Calculated properties

Calculations on C5H15NO7P2 (P-1) with r²SCAN+SOC yield a SOC-induced valence-band spin splitting of 0.00 meV, a k-linear spin-splitting coefficient of the valence band of 0.00 eV Å, a conduction-band spin splitting of 0.00 meV and a conduction band spin splitting parameter α_c of 0.00 eV Å. With r2SCAN, we obtain for the Mössbauer signal from 121Sb nuclei in tetragonal ZnSrSbF (P4/nmm) a Sb Mössbauer isomer shift with respect to InSb of 1.01 mm/s, a signed quadrupole coupling constant (QCC) of Sb of -0.30 mm/s, an electric field gradient (EFG) V_zz at antimony nuclei of 0.68 ×10²¹ V/m² and an asymmetry parameter of the electric field gradient at Sb of 0.00. With r2SCAN, we obtain for monoclinic GaRu₆Nb₅ (C2/m) a cell volume per atom of 15.4 Å3/atom. With r²SCAN+rVV10 shifted to the HSE06 gap, we obtain for orthorhombic InScMgTe₃ (Cmcm) a long-wavelength refractive index of 3.17, an electronic dielectric constant of 10.1, an index of refraction at 589 nm of 4.08, a Δn(λ → ∞) of 0.051, a double refraction for 589 nm light of 0.255 and a direct-transition absorption onset at α = 1 × 10⁴ cm⁻¹ of 1.86 eV. With r2SCAN, we obtain for triclinic Sn₂GeF₆ (P1̄) an electric field gradient (EFG) V_zz at germanium nuclei of -17.4 ×10²¹ V/m², an asymmetry parameter of the electric field gradient at Ge of 0.19, a magnitude of the Ge quadrupole coupling constant of 82.4 MHz and a highest Ge NQR frequency of 13.7 MHz. With r2SCAN, we obtain for tetragonal Rh₂CrMo (I4/mmm) a volume-specific absorption cross-section σ_abs/V of a small sphere in H₂O (400–700 nm) of 6.8 μm²/μm³ and a volume-specific absorption cross-section σ_abs/V of a small sphere in H₂O (700–1350 nm) of 3.1 μm²/μm³. Calculations on FeB-type NiY with r2SCAN yield a C44 of 33.9 GPa, a C55 of 27.3 GPa and a C66 of 21.1 GPa. Calculations on orthorhombic NpCeSe₂S (Cmcm) with HSE06 yield a calculated direct band gap of 0.85 eV. Calculations on tetragonal VTl₂KSe₄ (I4̄2m) with r²SCAN+rVV10 yield an electron effective mass m_n* (density of states) of 4.4 m₀, a conduction band effective density of states N_c at room temperature of 2.3e+20 cm⁻³, a splitting between the lowest and second-lowest conduction bands of 0.00 eV, an effective mass of a hole (m*_h) of 0.70 m₀, a m_dh* of 1.6 m₀ and an effective density of states at the valence band edge at room temperature of 5e+19 cm⁻³. Calculations on monoclinic C₆H₁₄Cl₂N₂O₂Pt (Pc) with r²SCAN+SOC yield a SOC-induced valence-band spin splitting of 10 meV, a conduction-band spin splitting of 14 meV and a conduction band spin splitting parameter α_c of 0.13 eV Å. Calculations on monoclinic Al₅Cu₂ (C2/c) with r2SCAN yield a hyperbolic window width of 0.00 eV and an interband ε_2 averaged over 800–2500 nm of 81. With r2SCAN, we obtain for Sc6SiTe5 (C2/m) a shear modulus of 36.9 GPa, a modulus of elasticity of 91.8 GPa, a Poisson's ratio ν of 0.24, a D_calc of 5.21 g cm⁻³, an incompressibility K of 59.8 GPa and an A_U of 0.43. Calculations on monoclinic La₂(C₄O₄)(SO₄)₂·4H₂O (P2₁/c) with r²SCAN+rVV10 yield a C 2p electron count per atom (filled states) of 2.2, a C 2p-band center vs. VBM (occupied states) of -6.11 eV, a S 3p electron count per atom (filled states) of 1.2, a S 3p-band center vs. VBM (occupied states) of -7.19 eV, an O 2p electron count per atom (filled states) of 4.8 and an O 2p-band center vs. VBM (occupied states) of -4.18 eV. With r2SCAN, we obtain for orthorhombic In₃LaCa₂ (Cmmm) a free-carrier plasma energy without interband screening of 3.63 eV, an unscreened plasma energy (minimum over polarisation directions) of 3.50 eV, a position of the lowest plasmon resonance of 11.45 eV, a −ε′/ε″ (633 nm) of 0.32, a total solar absorptance of an opaque surface of 38 % and a luminous transmittance of a 10 nm thick film of 25 %. Calculations on Mn2TaSi (Fm-3m) with r2SCAN yield a manganese 3d density of states at the Fermi energy per eV per manganese atom of 1.19, a tantalum 5d density of states at the Fermi energy per eV per tantalum atom of 0.034 and a silicon 3p density of states at the Fermi energy per eV per silicon atom of 0.050. With r²SCAN+rVV10, we obtain for triclinic C₂₀H₁₄CdO₁₀ (P1̄) a shortest H–O bond length of 0.99 Å, a shortest H–C bond length of 1.08 Å, a shortest C–O bond length of 1.23 Å, a nearest-neighbour spacing d(C–C) of 1.36 Å and a shortest Cd–O bond length of 2.21 Å. With r²SCAN shifted to the HSE06 gap, we obtain for monoclinic PaAgLi₂Se₄ (P2/m) a n(589 nm) at 43° from c of 2.64, a b-axis refractive index at 589 nm of 2.68 and a refractive index for 589 nm light polarised at an angle of 26° to the a-axis of 3.65. With r2SCAN, we obtain for hexagonal Fe₆MgP₄ (P6̄m2) an interband ε_2 at 3 eV of 14 and an interband ε_2 at 5 eV of 8.7. With r²SCAN+rVV10, we obtain for monoclinic BiRbGeSe₃ (P2₁/m) an average Bader volume of Rb of 28.2 Å³, an average Bader volume of Bi of 22.9 Å³, an average Bader volume of Ge of 19.5 Å³ and an average Bader volume of Se of 36.6 Å³. Calculations on tetragonal TlLiF₄ (I4₁/a) with r2SCAN yield a Tl 6s electron count per atom (filled states) of 0.6, a Tl 6s-band center vs. VBM (occupied states) of -4.26 eV, a Tl 6p electron count per atom (filled states) of 0.5, a Tl 6p-band center vs. VBM (occupied states) of -2.26 eV, a F 2p electron count per atom (filled states) of 5.6 and a F 2p-band center vs. VBM (occupied states) of -1.15 eV. With r²SCAN+rVV10, we obtain for triclinic CoS₆F₂ (P1̄) a distance to the convex hull of 199 meV/atom, a cohesive energy of 3.36 eV/atom and a D_calc of 2.98 g cm⁻³. Calculations on cubic SnGaInZn (F4̄3m) with r2SCAN yield a lightness (L*) of 97, a CIELAB a* (+ red, − green) of 0.00, a b* value of 0.00 and a chroma C* of 0.00. Calculations on orthorhombic YPb₂RbF₈ (Pmmm) with r2SCAN yield a conduction-band effective mass of 0.58 m₀. With r2SCAN, we obtain for orthorhombic IrHoGe (Pnma) a shortest Ir–Ge bond length of 2.54 Å and a shortest Ho–Ge bond length of 2.95 Å.